First-principles data

Calculations on HfNb3Se6 (hafnium niobium selenide) (space group R-3, #148) with GGA-PBEsol (remark: without LO-TO splitting) yield an ω_max(Γ) of 271 cm-1. With GGA-PBEsol, we obtain for ZnCuAgGeTe4 (space group I-4, #82) (+1.5% isotropic strain within the (001) plane) (remark: without LO-TO splitting) an ω_max(Γ) of 211 cm-1. Calculations on CaBi2O6 (calcium bismuth oxide) (space group P-31m, #162) (-0.5% isotropic strain within the (0001) plane) with GGA-PBEsol (remark: without LO-TO splitting) yield an ω_max(Γ) of 564 cm-1. With rVV10, we obtain for PbCl4 (lead chloride) (space group C2/c, #15) (at 1.5 GPa) (remark: without LO-TO splitting) an ω_max(Γ) of 313 cm-1. Calculations on InSrGeH (space group P3m1, #156) with GGA-PBEsol (remark: without LO-TO splitting) yield an ω_max(Γ) of 1036 cm-1. With PET-OMAD-S (machine-learned potential), we obtain for Ga5NP3As (space group Imm2, #44) (remark: without LO-TO splitting) an ω_max(Γ) of 463 cm-1. Calculations on PdNi2Sn4 intermetallic (space group R-3m, #166) (at 16 GPa) with MACE-MPA-0 (machine-learned potential) (remark: without LO-TO splitting) yield an ω_max(Γ) of 256 cm-1. Calculations on Al2In5As4P3 (space group R3m, #160) ([1-100], [0001] shear strain component = +2.25%) with r²SCAN (remark: without LO-TO splitting) yield an ω_max(Γ) of 435 cm-1.